Simulation summary

At the SevenNet-l3i5 (machine-learned potential) level, monoclinic ZrO2 [P21/c] shows an energy difference ΔE with respect to the Pbcn phase of -54.99 meV/atom. According to DFT (LDA), bridgmanite (magnesium metasilicate) [Pnma] (remark: doubtful) has an energy difference ΔE with respect to the Pbcn phase of 101.9 meV/atom. At the GFN1-xTB (tight binding) level, anatase titanium(IV) oxide [I41/amd] shows an energy difference ΔE with respect to the Pbcn phase of 108.7 meV/atom. At the DFT-PBE level, rutile germanium(IV) oxide (starting from the rutile prototype) shows an energy difference ΔE with respect to the Pbcn phase of -37.10 meV/atom.